The fluorine-gold pair (F_i–Au_Si) in diamond cubic silicon (charge 0, spin 1, about Cs symmetry, nucleus: Si with 4 Si at 2.36 Å, 3.72 Å from the atom with the most spin, mean of 2 alike) was studied in hybrid DFT (HSE06) (remark: the ground state is unsure; the isotropic part lacks core polarization), where its ²⁹Si isotropic hyperfine coupling constant equals -8.27 MHz and its anisotropic ²⁹Si hyperfine constant b (A∥ = a + 2b) equals -1.36 MHz.